| Compound | Case | Functional | Remark | Result |
|---|---|---|---|---|
| Ta2O5 with an amorphous structure | reaction Ta-O + NH3 → Ta-NH2 + H-O of one molecule with one Ta-O bond, for one representative 2.02 Å Ta–O bond, attacked Ta coordinated by 6 O, leaving O by 2 Ta, Ta–O–Ta angle 167° | r2SCAN+rVV10 | barely checked against measurements; a learned potential made the glass; other bonds change too; probably about 0.2 eV too low, to judge by coupled cluster on molecules; the search is unsure in glasses with a metal; includes the molecule's move from another atom, where it may react more easily; the attacked bond doesn't fully break; a higher saddle may lie on the way | ΔE‡ relative to the molecule's lowest minimum beside the bond 2.66 eV |
| capture of a free electron by vapor-phase LaCl3(AsH3) with dissociation to LaCl3⁻ + AsH3 | - | r2SCAN-D4//ωB97X-D3(BJ) | not checked against measurements | thermodynamic energy threshold E_thr at 0 K -0.95 eV |
| substrate-free ZrO2 film 2 cation layers thick, cut parallel to the (-111) plane of the monoclinic P21/c crystal | 4 O replaced by 2 F apiece on each surface per 44 Å² cell | r2SCAN+rVV10 | not checked against measurements; it may have no barrier to the lower form; only metastable | mean bond length of F bound to 1 cation (at the face with the higher vacuum level) 1.89 Å; mean Bader charge of F bound to 1 cation (at the face with the higher vacuum level) -0.65 e; average metal–fluorine bond distance for F bonded to 2 cations on the side with the higher vacuum level 2.15 angstrom; mean QTAIM charge of F coordinated by 2 cations at the surface with the higher vacuum level -0.73 e; average metal–fluorine bond distance for F bonded to 3 cations on the side with the higher vacuum level 2.24 angstrom; mean QTAIM charge of F coordinated by 3 cations at the surface with the higher vacuum level -0.77 e |
| clean RuAl(110) surface | O atom (bonded to C; one of 2 alike) of intact adsorbed Cr(CO)6, θ = 1.00 nm⁻² | r2SCAN ΔSCF on r2SCAN+rVV10 geometries | not checked against measurements; at best metastable, as a reacted form is lower | O 1s initial-state shift vs. C-bound O in Cr(CO)6(g), adsorbate-free surface work function added -0.98 eV |